Computed values

Within r2SCAN, TiV4W (F-43m) is found to have a V/N of 14 Å³ per atom.
CoGa2O4 (Fd-3m) (temperature: 300) was studied in Boltzmann equation in r2SCAN+U (remark: without scattering by spins), where its average lattice thermal conductivity at 300 K (r2SCAN+U) equals 24.13 W m⁻¹ K⁻¹, its lowest directional κ<sub>L</sub> at 300 K (r2SCAN+U, phonon BTE) equals 24.13 W m⁻¹ K⁻¹ and its ratio of maximum to minimum directional lattice thermal conductivity at 300 K from the Boltzmann transport equation with r2SCAN+U equals 1.00. In the lab, it shows a thermal conductivity of 13.4 W/(m K) (spinel, single crystal, 298 K).
SrP (P-62m) was studied in r2SCAN, where its highest principal lattice thermal conductivity (LTC) at 300 K from an r2SCAN phonon BTE calculation equals 5.54 W m⁻¹ K⁻¹.
Within r2SCAN+rVV10, BaAg<sub>2</sub>GeS<sub>4</sub> (I222, No. 23) is found to have a modulus of rigidity (G) of 19 GPa and a Young's modulus of elasticity of 51 GPa.
Cu4MnS4 (I-42m) was studied in Boltzmann equation in r2SCAN (remark: without scattering by electrons or spins; metallic, and in good metals electrons carry most of the heat; the lattice part leaves out scattering by electrons, so may be too high), where its κ<sub>L</sub> anisotropy (max/min) at 300 K from the r²SCAN phonon BTE equals 1.10, its κ<sub>lat</sub> along the lowest-conductivity axis (T = 300 K, BTE, r²SCAN) equals 5.18 W m⁻¹ K⁻¹ and its orientation-averaged phonon thermal conductivity at 300 K from r²SCAN Boltzmann transport calculations equals 5.52 W m⁻¹ K⁻¹.
TiBi<sub>2</sub>H (R3m, No. 160) was studied in r2SCAN, where its magnetization M equals 0.0 μB per atom.
Within r2SCAN+rVV10, In<sub>2</sub>SbTe (P4/mmm, No. 123) is found to have a V/N of 29 Å³ per atom.
Within r2SCAN, NaGd2Se3 (C2/m) is found to have a modulus of rigidity (G) of 35 GPa and a Young's modulus of elasticity of 87 GPa.
Cd<sub>2</sub>Si<sub>2</sub>AsP<sub>3</sub> (C2, No. 5) was studied in r2SCAN, without spin-orbit coupling, averaged at 300 K, over all directions, where its avg. m<sub>h</sub>* equals 0.39 m_e.
orthorhombic ZnAs (temperature: 600, bands: hse06, doping: 19) was studied in r2SCAN's bands fitted to HSE06's (with spin-orbit coupling), where its band gap E<sub>g</sub> used in the calculation (HSE06 including spin–orbit interaction, overlap counted as negative) equals 0.91 eV.
Gd<sub>3</sub>SbO<sub>3</sub> (C2/m, No. 12) was studied in r2SCAN with the gap of HSE06, with independent particles, where its 193 nm k value of the film equals 1.36 and its film refractive index at 193 nm equals 1.89.
Cd<sub>4</sub>SeS<sub>3</sub> (P-43m, No. 215) was studied in r2SCAN+rVV10, where its modulus of rigidity (G) equals 16 GPa and its Young's modulus of elasticity equals 43 GPa.
GeVO<sub>2</sub> (R-3m, No. 166) was studied in r2SCAN, where its solar absorptance α<sub>s</sub> (flat surface) equals 38 %, its T<sub>vis</sub> (daylight, 200 nm thick film) equals 0.00 %, its plasmonic quality factor −ε<sub>1</sub>/ε<sub>2</sub> at 555 nm equals 1.53 and its optical reflectance for 555 nm light equals 61 %.
Within HSE06, BaAu<sub>2</sub>SiSe<sub>4</sub> (I222, No. 23) is found to have a V/N of 28 Å³ per atom.
the Ca<sub>5</sub>CuPb<sub>3</sub> (10-11) surface (P6<sub>3</sub>/mcm, No. 193) was studied in PBEsol, where its surface energy equals 0.7 J m-2.
SrC<sub>4</sub>O<sub>4</sub> (I4/mcm, No. 140) was studied in r2SCAN+rVV10, where its bulk modulus K equals 68 GPa.
Within r2SCAN, Zr<sub>4</sub>CN<sub>3</sub> (R-3m, No. 166) is found to have a minimum over directions of the phonon-limited resistivity ρ at 300 K (r2SCAN, with SOC correction if any) of 15.68 micro-ohm cm.
Within r2SCAN with the coupling to phonons, PrMg<sub>5</sub> (P6/mmm, No. 191) is found to have a Sommerfeld constant γ from r2SCAN of 14.53 mJ/(mol K²).
Within r2SCAN, the Bi<sub>3</sub>In<sub>5</sub>S<sub>12</sub> (001) surface (P-1, No. 2) is found to have a surface energy of 0.3 J m-2.
Within r2SCAN, BaAg<sub>2</sub>Au<sub>3</sub> (P6/mmm, No. 191) is found to have a magnetization M of 0.0 μB per atom.
Ca<sub>3</sub>IrSi<sub>3</sub> (Imm2, No. 44) was studied in r2SCAN, where its V/N equals 23 Å³ per atom.
Within HSE06, RuTeSe (P2<sub>1</sub>3, No. 198) is found to have a calculated direct band gap of 1.33 eV.
Mn<sub>2</sub>Sn<sub>3</sub>O<sub>8</sub> (C2/m, No. 12) was studied in r2SCAN+U (remark: without scattering by spins), where its lattice thermal conductivity along the a axis at 300 K from the Boltzmann transport equation with r2SCAN+U equals 7.47 W m⁻¹ K⁻¹, its b-axis lattice thermal conductivity κ<sub>l</sub> at T = 300 K from Boltzmann transport theory at the r²SCAN+U level equals 10.64 W m⁻¹ K⁻¹, its κ<sub>ph</sub> ∥ c (300 K, BTE, r2SCAN with Hubbard U) equals 14.29 W m⁻¹ K⁻¹, its r2SCAN+U Boltzmann-transport lattice thermal conductivity κ<sub>l</sub> along the highest-κ direction at 300 K equals 14.37 W m⁻¹ K⁻¹ and its directionally averaged isotopically pure lattice thermal conductivity κ<sub>lat</sub> at 300 K from the Boltzmann transport equation with r²SCAN+U equals 10.92 W m⁻¹ K⁻¹.
Within DD-RSH-CAM with spin-orbit coupling, Sc<sub>2</sub>SeO<sub>6</sub> (P2<sub>1</sub>2<sub>1</sub>2<sub>1</sub>, No. 19) is found to have a calculated band gap E<sub>g</sub> of 6.0 eV.
CuCd<sub>2</sub>GaTe<sub>4</sub> (I-42m, No. 121) was studied in r2SCAN, where its formation energy from the elements equals -0.4 eV per atom.
Within an independent-particle absorption spectrum (r2SCAN+U, shifted to HSE06's gap), V<sub>3</sub>MoO<sub>6</sub> (R3, No. 146) (gap: HSE06, wavelength: 589, thickness: 50) is found to have a calculated blueshift of the optical absorption onset from the electronic band gap of 0.21 eV, a refractive index at 589 nm of 2.72 and a birefringence Δn at 589 nm of 0.021.
chalcopyrite MgSiAs<sub>2</sub> was studied in an independent-particle absorption spectrum (r2SCAN, shifted to HSE06's gap), where its calculated blueshift of the optical absorption onset from the electronic band gap equals 0.84 eV, its birefringence Δn at 589 nm equals 0.073 and its refractive index at 589 nm equals 3.29.
ThGeSe (I4/mmm, No. 139) was studied in r2SCAN, where its magnetization M equals 0.0 μB per atom.
Within B3LYP, Zn<sub>3</sub>BeS<sub>4</sub> (R3m, No. 160) is found to have an optical permittivity ε<sub>opt</sub> of 5.08, a min ω<sub>opt</sub>(Γ) of 62 cm-1 and a wavenumber of the highest vibrational mode at the Brillouin zone center with TO–LO splitting of 616 cm-1.
Within r2SCAN, the AgZnGaTe<sub>3</sub> (106) surface (I-42d, No. 122) is found to have a surface energy of 0.3 J m-2.
Within r2SCAN, the ScNb<sub>4</sub>C<sub>4</sub> (31-2) surface (C2/m, No. 12) is found to have a surface energy of 1.9 J m-2.
AuCd3 (Pm-3m) was studied in r2SCAN, where its bulk modulus K equals 80 GPa.